DFT results

aqueous reaction HOOCCOOH + In(OH)2(OIn(OH)2(H2O))(H2O) → In(OH)2(OC(O)(C(O)(OH)))(H2O) + In(OH)3(H2O), non-ionized species at 1 mol·L⁻¹ in pure water, solvent not modeled explicitly | r2SCAN-D4/SMD//B3LYP-D4 (remark: checked against only a few measurements) | Gibbs energy of reaction at 25 °C: -6.4 kJ/mol
aqueous reaction H2O2 + H16OSi10 (SMILES O[Si]12[SiH2][SiH]3[SiH2][SiH]([SiH2][SiH]([SiH2]3)[SiH2]1)[SiH2]2) → H2O + H16O2Si10 (SMILES O[Si]12O[SiH2][SiH]3[SiH2][SiH]([SiH2][SiH]([SiH2]3)[SiH2]1)[SiH2]2), non-ionized species at 1 mol·L⁻¹ in pure water, solvent not modeled explicitly | ωB97M-V/C-PCM//B3LYP-D4 (remark: checked against only a few measurements) | Gibbs energy of reaction at 25 °C: -501.5 kJ/mol
the aqueous reaction Si(NH2)3(N(SiH3)2) + H3PO4 → Si(NH2)3(OP(O)(OH)2) + SiH3(NHSiH3), undissociated molecules at 1 mol/L in pure water, no explicit solvent | ωB97M-V/C-PCM//B3LYP-D4 (remark: checked against only a few measurements) | Gibbs energy of reaction at 25 °C: -64.7 kJ/mol
reaction Si(NH2)3(NHSiF3) + H3PO4 → SiF3(NH2) + Si(NH2)3(OP(O)(OH)2) in water, non-ionized species at 1 mol·L⁻¹ in pure water, solvent not modeled explicitly | r2SCAN-D4/SMD//B3LYP-D4 (remark: checked against only a few measurements) | Gibbs energy of reaction at 25 °C: -78.3 kJ/mol
aqueous HF + Si(OH)3(OGa(OH)2(H2O)) reaction that gives SiF(OH)3 + Ga(OH)3(H2O), non-ionized species at 1 mol·L⁻¹ in pure water, solvent not modeled explicitly | ωB97M-V/SMD//B3LYP-D4 (remark: checked against only a few measurements; the continuum hydrates HF too weakly) | Gibbs energy of reaction at 25 °C: -23.9 kJ/mol | electronic energy of reaction: -3.7 kJ/mol
aqueous reaction H2O + H16GeSi9 (SMILES [SiH2]1[SiH]2[SiH2][SiH]3[SiH2][SiH]1[SiH2][GeH]([SiH2]2)[SiH2]3) → H18GeOSi9 (SMILES [OH][GeH]1[SiH2][SiH]2[SiH2][SiH]([SiH3])[SiH2][SiH]([SiH2]2)[SiH2]1), non-ionized species at 1 mol·L⁻¹ in pure water, solvent not modeled explicitly | ωB97M-V/C-PCM//B3LYP-D4 (remark: checked against only a few measurements) | Gibbs energy of reaction at 25 °C: 42.7 kJ/mol
aqueous reaction with reactants H2O2 and SiH2(OH)(SiH2F) and products H2O and SiH2(OH)(OSiH2F), non-ionized species at 1 mol·L⁻¹ in pure water, solvent not modeled explicitly | PBE0-D3(BJ)/SMD//B3LYP-D4 (remark: checked against only a few measurements) | Gibbs energy of reaction at 25 °C: -544.5 kJ/mol
the aqueous reaction NH3 + Zr(OH)3(OZr(OH)3) → Zr(OH)3(NH2) + Zr(OH)4, undissociated molecules at 1 mol/L in pure water, no explicit solvent | LC-ωPBE-D3(BJ)/SMD//B3LYP-D4 (remark: checked against only a few measurements) | Gibbs energy of reaction at 25 °C: 68.4 kJ/mol
aqueous reaction with reactants H2O2 and SiH2(OH)(GeH3) and products H2O and SiH2(OH)(OGeH3), non-ionized species at 1 mol·L⁻¹ in pure water, solvent not modeled explicitly | LC-ωPBE-D3(BJ)/SMD//B3LYP-D4 (remark: checked against only a few measurements) | Gibbs energy of reaction at 25 °C: -454.2 kJ/mol
the aqueous reaction HF + H10Si5 (SMILES [SiH2]1[SiH2][SiH2][SiH2][SiH2]1) → SiH2F(SiH2SiH2SiH2SiH3), undissociated molecules at 1 mol/L in pure water, no explicit solvent | ωB97M-V/C-PCM//B3LYP-D4 (remark: checked against only a few measurements) | Gibbs energy of reaction at 25 °C: -85.3 kJ/mol
aqueous reaction with reactants HCl and Si(OH)(OSiH3)3 and products SiH3(OH) and SiCl(OH)(OSiH3)2, non-ionized species at 1 mol·L⁻¹ in pure water, solvent not modeled explicitly | DLPNO-CCSD(T)/CBS//B3LYP-D4 plus ωB97M-V/SMD solvation (remark: checked against only a few measurements) | Gibbs energy of reaction at 25 °C: 18.9 kJ/mol
the aqueous reaction H2O + Y(OH)2(OYCl2(H2O))(H2O) → YCl2(OH)(H2O) + Y(OH)3(H2O), undissociated molecules at 1 mol/L in pure water, no explicit solvent | r2SCAN-D4/SMD//B3LYP-D4 (remark: checked against only a few measurements) | Gibbs energy of reaction at 25 °C: 42.7 kJ/mol
aqueous reaction with reactants H2O2 and SnH3(SiH3) and products H2O and SnH3(OSiH3), non-ionized species at 1 mol·L⁻¹ in pure water, solvent not modeled explicitly | LC-ωPBE-D3(BJ)/SMD//B3LYP-D4 (remark: checked against only a few measurements) | Gibbs energy of reaction at 25 °C: -415.6 kJ/mol
aqueous HF + SiF3(N(SiH3)2) reaction that gives SiF4 + SiH3(NHSiH3), non-ionized species at 1 mol·L⁻¹ in pure water, solvent not modeled explicitly | LC-ωPBE-D3(BJ)/SMD//B3LYP-D4 (remark: checked against only a few measurements; the continuum hydrates HF too weakly) | Gibbs energy of reaction at 25 °C: -43.2 kJ/mol
aqueous reaction with reactants HF and SiH(SiH3)3 and products SiF(SiH3)3 and H2, non-ionized species at 1 mol·L⁻¹ in pure water, solvent not modeled explicitly | ωB97M-V/C-PCM//B3LYP-D4 (remark: checked against only a few measurements) | Gibbs energy of reaction at 25 °C: -70.2 kJ/mol
the aqueous reaction HF + [BF2(OH)(OSiH3)]⁻ → [BF3(OH)]⁻ + SiH3(OH), undissociated molecules at 1 mol/L in pure water, no explicit solvent | DLPNO-CCSD(T)/CBS//B3LYP-D4 plus ωB97M-V/SMD solvation (remark: ωB97M-V favors borates' fluorination far too much, to judge by measurements; the continuum hydrates HF too weakly; continuum solvation is poor at so high a charge) | Gibbs energy of reaction at 25 °C: -45.2 kJ/mol
aqueous reaction with reactants HF and Si(OH)2(NH2)(NHSiH3) and products SiH3(NH2) and SiF(OH)2(NH2), non-ionized species at 1 mol·L⁻¹ in pure water, solvent not modeled explicitly | DLPNO-CCSD(T)/CBS//B3LYP-D4 plus ωB97M-V/SMD solvation (remark: checked against only a few measurements; the continuum hydrates HF too weakly) | Gibbs energy of reaction at 25 °C: -75.2 kJ/mol
the aqueous reaction H3PO4 + GeH2(GeH3)2 → P(O)(OH)2(OGeH(GeH3)2) + H2, undissociated molecules at 1 mol/L in pure water, no explicit solvent | ωB97M-V/SMD//B3LYP-D4 (remark: checked against only a few measurements) | Gibbs energy of reaction at 25 °C: -8.5 kJ/mol | electronic energy of reaction: -18.5 kJ/mol
solution-phase reaction H3PO4 + GeCl(OH)2(OGeH3) → P(O)(OH)2(OGeCl(OH)2) + GeH3(OH) (solvent: water), non-ionized species at 1 mol·L⁻¹ in pure water, solvent not modeled explicitly | ωB97M-V/SMD//B3LYP-D4 (remark: checked against only a few measurements) | Gibbs energy of reaction at 25 °C: 8.8 kJ/mol | electronic energy of reaction: 7.9 kJ/mol
the aqueous reaction H2O2 + Si(OH)3(OHfF3) → HfF3(OOH) + Si(OH)4, undissociated molecules at 1 mol/L in pure water, no explicit solvent | DLPNO-CCSD(T)/CBS//B3LYP-D4 plus ωB97M-V/SMD solvation (remark: checked against only a few measurements) | Gibbs energy of reaction at 25 °C: 3.1 kJ/mol
the aqueous reaction H2O2 + GaCl2(NH2)(H2O) → GaCl2(ONH2)(H2O) + H2O, undissociated molecules at 1 mol/L in pure water, no explicit solvent | DLPNO-CCSD(T)/CBS//B3LYP-D4 plus ωB97M-V/SMD solvation (remark: checked against only a few measurements) | Gibbs energy of reaction at 25 °C: -77.0 kJ/mol
aqueous reaction with reactants CH3C(O)OOH and SiH2(OH)(SiH2OH) and products CH3COOH and SiH2(OH)(OSiH2OH), non-ionized species at 1 mol·L⁻¹ in pure water, solvent not modeled explicitly | ωB97M-V/SMD//B3LYP-D4 (remark: checked against only a few measurements) | Gibbs energy of reaction at 25 °C: -574.1 kJ/mol | electronic energy of reaction: -584.3 kJ/mol
Sn(OH)3(OSn(OH)3) + H2O → 2 Sn(OH)4 in water, non-ionized species at 1 mol·L⁻¹ in pure water, solvent not modeled explicitly | DLPNO-CCSD(T)/CBS//B3LYP-D4 plus ωB97M-V/SMD solvation (remark: checked against only a few measurements) | Gibbs energy of reaction at 25 °C: -8.0 kJ/mol
aqueous reaction with reactants HF and GeH(OH)2(GeH3) and products GeH4 and GeHF(OH)2, non-ionized species at 1 mol·L⁻¹ in pure water, solvent not modeled explicitly | ωB97M-V/C-PCM//B3LYP-D4 (remark: checked against only a few measurements) | Gibbs energy of reaction at 25 °C: -51.4 kJ/mol